## CaSc4Ga5 in P4/mmm
DFT-r2SCAN results
energy of formation: -0.60 eV per atom

## BaAg2CuF6 in P2_1/c, #14
DFT-r2SCAN results
bulk over shear modulus: 4.96
longitudinal sound speed: 3.60 km/s
transverse sound speed: 1.43 km/s
mean sound speed: 1.62 km/s
Debye temperature: 194 K
minimum lattice thermal conductivity: 0.58 W/(m K)

## SrLa2IrO6 in P2_1/c, #14
DFT-r2SCAN results
nearest neighbours (Ir–O): 2.00 Å
nearest neighbours (La–O): 2.36 Å
nearest neighbours (Sr–O): 2.38 Å

## LaPdZn in Pnma
DFT-r2SCAN results
mean Bader basin volume (La): 22.4 Å³
mean Bader basin volume (Pd): 24.4 Å³
mean Bader basin volume (Zn): 17.8 Å³

## Cu2InSeS2 in Cc, #9
DFT-r2SCAN results
mean Bader charge (Cu): 0.58 e
mean Bader charge (In): 1.21 e
mean Bader charge (Se): -0.73 e
mean Bader charge (S): -0.82 e

## Pt2PdSi in Cmcm, #63
DFT-r2SCAN results
reflectance (450 nm): 51 %
reflectance (550 nm): 54 %
reflectance (633 nm): 58 %
reflectance (650 nm): 58 %

## Y4CTe2Se in P2/m, #10
DFT-r2SCAN results
interband ε2 (0.5 eV): 21
interband ε2 (0.75 eV): 13
interband ε2 (1 eV): 8.7
interband ε2 (1.25 eV): 6.3
interband ε2 (1.5 eV): 6.5
interband ε2 (2 eV): 6.8

## Nb3In in P4/mmm
DFT-r2SCAN results
reflectance (450 nm): 53 %
reflectance (550 nm): 61 %
reflectance (633 nm): 61 %
reflectance (650 nm): 61 %

## C11H12ClN3O in P-1, #2
r2SCAN+rVV10 results
elastic constant (C45): -1.2 GPa
elastic constant (C46): -3.0 GPa
elastic constant (C56): -1.0 GPa

## Pt3Au7 in C2/m, #12
DFT-r2SCAN results
resistivity times mean free path along worst axis: 13.5 ×10⁻¹⁶ Ω m²

## Sc6CSb2 in Fm-3m, #225
DFT-r2SCAN results
sizes of spin moments (with spin-orbit coupling, Sc): 0.30 μB
net spin moment (with spin-orbit coupling): 4.12 μB per formula unit

## MgFeGaO4 in Imma
r2SCAN+U shifted to the HSE06 gap results
refractive index at 589 nm (along a): 2.00
refractive index at 589 nm (along b): 1.95
refractive index at 589 nm (along c): 1.98

## FeNiIr2 in C2/m, #12
DFT-r2SCAN results
energy of formation: -0.08 eV per atom

## NiMn2Ti3(PO4)6 in R3, #146
r2SCAN+U results
elastic constant (C15): 1.1 GPa

## GdPdSbO6 in P312
r2SCAN shifted to the HSE06 gap results
onset of direct absorption at 1 per μm: 3.67 eV
theoretical onset above band gap: 0.20 eV
onset of direct absorption at 10 per μm: 3.96 eV
direct absorption at 589 nm: 0.00 per μm
efficiency of an ideal solar cell 0.5 μm thick by direct absorption: 0.6 %

## MgSn(CO3)2 in R-3
DFT-r2SCAN results
shear modulus: 37.7 GPa
Young's modulus: 99.6 GPa
Poisson ratio: 0.32
density: 3.83 g/cm³
hydrostatic bulk modulus: 86.1 GPa
universal anisotropy index: 1.8